Q: What does r2SCAN meta-GGA give for rhombohedral C3In2Zr5 [R-3m, No. 166]?
A: The computed VBM–CBM gap is 0.0 eV.

Task: estimate the r2SCAN+U shifted to the HSE06 gap result for monoclinic GdO8P2V [C2, No. 5].
Answer: real part of the refractive index for E ∥ b at 589 nm 1.75, refractive index (589 nm, 30° from c) 1.78 and refractive index at 589 nm in a direction 33° from the a axis 1.84

Task: estimate the r2SCAN meta-GGA result for monoclinic S5Se2Y5 [C2/m, No. 12].
Answer: yttrium 4d density of states at the Fermi energy per eV per yttrium atom 0.25, selenium 4p density of states at the Fermi energy per eV per selenium atom 0.015 and sulfur 3p density of states at the Fermi energy per eV per sulfur atom 0.023

Q: What does r2SCAN+rVV10 give for rhombohedral I8K4LiRb3 [R-3m, No. 166]?
A: The enthalpy of formation is -1.6 eV atom⁻¹.

Task: estimate the r2SCAN+rVV10 result for monoclinic Li2Nb4O11 [C2/m, No. 12].
Answer: first-order pressure coefficient of the electronic gap 30.3 meV/GPa, computed dE_g/d ln V -1.82 eV, computed logarithmic volume derivative of the minimum direct bandgap -0.76 eV and hydrostatic bulk modulus 60.0 GPa

Task: estimate the r2SCAN+rVV10 result for monoclinic In2Se6Ta2Ti [C2/m, No. 12].
Answer: average interband ε₂ between 800 and 2500 nm 13

Q: What does r2SCAN+rVV10 shifted to the HSE06 gap give for triclinic C32H28Cl2CuN4 [P-1, No. 2]?
A: The index of refraction at 21° to the b-axis for a wavelength of 589 nm is 1.71, the refractive index (589 nm, 40° from c) is 1.90 and the refractive index (589 nm, 51° from c) is 1.95.

Task: estimate the HSE06 hybrid DFT result for orthorhombic Na2Cu(OH)4 (sodium tetrahydroxocuprate(II)) [Pna21, No. 33].
Answer: computed VBM–CBM gap 4.1 eV